Simulation summary

Measurements on Al2SiO5 (P-1) find a thermal conductivity of 14.2 W/(m K) (kyanite, polycrystal, 298 K). Within HSE, kyanite (Al₂SiO₅) (temperature: 300) is found to have a lattice contribution to the thermal conductivity at 300 K, maximum over all directions (Boltzmann transport, HSE06) of 25.28 W/mK, an average isotopically pure lattice thermal conductivity at 300 K (BTE, HSE06) of 22.09 W/mK, a Γ_4ph/Γ_total of heat-carrying modes (300 K, BTE, HSE06) of 2.2 %, a Λ_50 at 300 K (phonon BTE, HSE06) of 81.8 nm, a lattice thermal conductivity along the a axis at 300 K from the Boltzmann transport equation with HSE06 of 20.44 W/mK and a lattice thermal conductivity along the b axis at 300 K from the Boltzmann transport equation with HSE06 of 22.85 W/mK.
Within HSE, SnGeSi₄ in R-3m, rhombohedral (temperature: 300) (remark: k-mesh untested) is found to have a lattice contribution to the thermal conductivity at 300 K, maximum over all directions (Boltzmann transport, HSE06) of 49.35 W/mK, an average isotopically pure lattice thermal conductivity at 300 K (BTE, HSE06) of 41.96 W/mK, a lattice thermal conductivity along the a axis at 300 K from the Boltzmann transport equation with HSE06 of 49.35 W/mK, a lattice thermal conductivity along the b axis at 300 K from the Boltzmann transport equation with HSE06 of 49.35 W/mK and a κ_L,c (300 K, BTE, HSE06) of 15.64 W/mK.
Within HSE, Co₂O₃ in Pbcn, orthorhombic (temperature: 300) is found to have a lattice contribution to the thermal conductivity at 300 K, maximum over all directions (Boltzmann transport, HSE06) of 71.78 W/mK, an average isotopically pure lattice thermal conductivity at 300 K (BTE, HSE06) of 65.42 W/mK, a Γ_4ph/Γ_total of heat-carrying modes (300 K, BTE, HSE06) of 0.9 %, a Λ_50 at 300 K (phonon BTE, HSE06) of 107.9 nm, a lattice thermal conductivity along the a axis at 300 K from the Boltzmann transport equation with HSE06 of 53.23 W/mK and a lattice thermal conductivity along the b axis at 300 K from the Boltzmann transport equation with HSE06 of 71.78 W/mK.
Zn₂PtO₄ in P4₁22, tetragonal (temperature: 300) was studied in HSE, where its lattice contribution to the thermal conductivity at 300 K, maximum over all directions (Boltzmann transport, HSE06) equals 21.34 W/mK, its average isotopically pure lattice thermal conductivity at 300 K (BTE, HSE06) equals 19.93 W/mK, its Γ_4ph/Γ_total of heat-carrying modes (300 K, BTE, HSE06) equals 4.4 %, its Λ_50 at 300 K (phonon BTE, HSE06) equals 252.9 nm, its lattice thermal conductivity along the a axis at 300 K from the Boltzmann transport equation with HSE06 equals 18.91 W/mK and its lattice thermal conductivity along the b axis at 300 K from the Boltzmann transport equation with HSE06 equals 18.91 W/mK.
Within HSE, GaIrTeO₆ in P4₂nm, tetragonal (temperature: 300) is found to have a lattice contribution to the thermal conductivity at 300 K, maximum over all directions (Boltzmann transport, HSE06) of 34.89 W/mK, an average isotopically pure lattice thermal conductivity at 300 K (BTE, HSE06) of 30.43 W/mK, a Γ_4ph/Γ_total of heat-carrying modes (300 K, BTE, HSE06) of 4.2 %, a Λ_50 at 300 K (phonon BTE, HSE06) of 93.0 nm, a lattice thermal conductivity along the a axis at 300 K from the Boltzmann transport equation with HSE06 of 27.44 W/mK and a lattice thermal conductivity along the b axis at 300 K from the Boltzmann transport equation with HSE06 of 27.44 W/mK.
Within HSE, LaZnPO in R-3m, rhombohedral (temperature: 300) is found to have a lattice contribution to the thermal conductivity at 300 K, maximum over all directions (Boltzmann transport, HSE06) of 9.77 W/mK, an average isotopically pure lattice thermal conductivity at 300 K (BTE, HSE06) of 8.62 W/mK, a Γ_4ph/Γ_total of heat-carrying modes (300 K, BTE, HSE06) of 5.3 %, a Λ_50 at 300 K (phonon BTE, HSE06) of 76.0 nm, a lattice thermal conductivity along the a axis at 300 K from the Boltzmann transport equation with HSE06 of 9.77 W/mK and a lattice thermal conductivity along the b axis at 300 K from the Boltzmann transport equation with HSE06 of 9.77 W/mK.
Within HSE, Li₂GeV₂O₈ in P-4, tetragonal (temperature: 300) is found to have a lattice contribution to the thermal conductivity at 300 K, maximum over all directions (Boltzmann transport, HSE06) of 2.25 W/mK, an average isotopically pure lattice thermal conductivity at 300 K (BTE, HSE06) of 2.17 W/mK, a Γ_4ph/Γ_total of heat-carrying modes (300 K, BTE, HSE06) of 21.5 %, a Λ_50 at 300 K (phonon BTE, HSE06) of 9.5 nm, a lattice thermal conductivity along the a axis at 300 K from the Boltzmann transport equation with HSE06 of 2.25 W/mK and a lattice thermal conductivity along the b axis at 300 K from the Boltzmann transport equation with HSE06 of 2.25 W/mK.
Within HSE, Sn₂Ge in P4₂/ncm, tetragonal (temperature: 300) is found to have a lattice contribution to the thermal conductivity at 300 K, maximum over all directions (Boltzmann transport, HSE06) of 17.69 W/mK, an average isotopically pure lattice thermal conductivity at 300 K (BTE, HSE06) of 17.51 W/mK, a Γ_4ph/Γ_total of heat-carrying modes (300 K, BTE, HSE06) of 10.9 %, a Λ_50 at 300 K (phonon BTE, HSE06) of 637.3 nm, a lattice thermal conductivity along the a axis at 300 K from the Boltzmann transport equation with HSE06 of 17.69 W/mK and a lattice thermal conductivity along the b axis at 300 K from the Boltzmann transport equation with HSE06 of 17.69 W/mK.
NaLiBaGaAlO₂N₂ in P2/m, monoclinic (temperature: 300) was studied in HSE, where its lattice contribution to the thermal conductivity at 300 K, maximum over all directions (Boltzmann transport, HSE06) equals 10.58 W/mK, its average isotopically pure lattice thermal conductivity at 300 K (BTE, HSE06) equals 6.21 W/mK, its Γ_4ph/Γ_total of heat-carrying modes (300 K, BTE, HSE06) equals 6.0 %, its Λ_50 at 300 K (phonon BTE, HSE06) equals 32.7 nm, its lattice thermal conductivity along the a axis at 300 K from the Boltzmann transport equation with HSE06 equals 3.99 W/mK and its lattice thermal conductivity along the b axis at 300 K from the Boltzmann transport equation with HSE06 equals 10.58 W/mK.
ScHO in Pnma, orthorhombic was studied in HSE, where its lattice contribution to the thermal conductivity at 300 K, maximum over all directions (Boltzmann transport, HSE06) equals 9.87 W/mK.
Within HSE, AuSi₃C₄As in P3m1, trigonal (temperature: 300) is found to have a lattice contribution to the thermal conductivity at 300 K, maximum over all directions (Boltzmann transport, HSE06) of 165.83 W/mK, an average isotopically pure lattice thermal conductivity at 300 K (BTE, HSE06) of 134.88 W/mK, a Γ_4ph/Γ_total of heat-carrying modes (300 K, BTE, HSE06) of 7.4 %, a Λ_50 at 300 K (phonon BTE, HSE06) of 186.6 nm, a lattice thermal conductivity along the a axis at 300 K from the Boltzmann transport equation with HSE06 of 165.83 W/mK and a lattice thermal conductivity along the b axis at 300 K from the Boltzmann transport equation with HSE06 of 165.83 W/mK.
Within HSE, TlBaLaSc₂Se₂S₄ in Cc, monoclinic (temperature: 300) is found to have a lattice contribution to the thermal conductivity at 300 K, maximum over all directions (Boltzmann transport, HSE06) of 0.88 W/mK, an average isotopically pure lattice thermal conductivity at 300 K (BTE, HSE06) of 0.64 W/mK, a Γ_4ph/Γ_total of heat-carrying modes (300 K, BTE, HSE06) of 12.0 %, a Λ_50 at 300 K (phonon BTE, HSE06) of 13.3 nm, a lattice thermal conductivity along the a axis at 300 K from the Boltzmann transport equation with HSE06 of 0.73 W/mK and a lattice thermal conductivity along the b axis at 300 K from the Boltzmann transport equation with HSE06 of 0.44 W/mK.
Within HSE, K₂AgGaAs₂ in Ibam, orthorhombic (temperature: 300) is found to have a lattice contribution to the thermal conductivity at 300 K, maximum over all directions (Boltzmann transport, HSE06) of 1.08 W/mK, an average isotopically pure lattice thermal conductivity at 300 K (BTE, HSE06) of 0.81 W/mK, a Γ_4ph/Γ_total of heat-carrying modes (300 K, BTE, HSE06) of 14.0 %, a Λ_50 at 300 K (phonon BTE, HSE06) of 14.0 nm, a lattice thermal conductivity along the a axis at 300 K from the Boltzmann transport equation with HSE06 of 0.77 W/mK and a lattice thermal conductivity along the b axis at 300 K from the Boltzmann transport equation with HSE06 of 0.57 W/mK.
Within HSE, ZnGa4As4S in R3m is found to have a lattice contribution to the thermal conductivity at 300 K, maximum over all directions (Boltzmann transport, HSE06) of 22.03 W/mK.
GaRhO₃ in P6₃/mmc, hexagonal (temperature: 300) was studied in HSE, where its lattice contribution to the thermal conductivity at 300 K, maximum over all directions (Boltzmann transport, HSE06) equals 83.75 W/mK, its average isotopically pure lattice thermal conductivity at 300 K (BTE, HSE06) equals 68.18 W/mK, its Γ_4ph/Γ_total of heat-carrying modes (300 K, BTE, HSE06) equals 5.7 %, its Λ_50 at 300 K (phonon BTE, HSE06) equals 102.8 nm, its lattice thermal conductivity along the a axis at 300 K from the Boltzmann transport equation with HSE06 equals 83.75 W/mK and its lattice thermal conductivity along the b axis at 300 K from the Boltzmann transport equation with HSE06 equals 83.75 W/mK.
When ZnS (wurtzite, P63mc) is measured, the thermal conductivity is 27 W/(m K) (in the basal plane). Within HSE, 4H-ZnS (temperature: 300) is found to have a lattice contribution to the thermal conductivity at 300 K, maximum over all directions (Boltzmann transport, HSE06) of 31.09 W/mK, an average isotopically pure lattice thermal conductivity at 300 K (BTE, HSE06) of 33.05 W/mK, a Γ_4ph/Γ_total of heat-carrying modes (300 K, BTE, HSE06) of 16.4 %, a Λ_50 at 300 K (phonon BTE, HSE06) of 349.9 nm, a lattice thermal conductivity along the a axis at 300 K from the Boltzmann transport equation with HSE06 of 31.09 W/mK and a lattice thermal conductivity along the b axis at 300 K from the Boltzmann transport equation with HSE06 of 31.09 W/mK.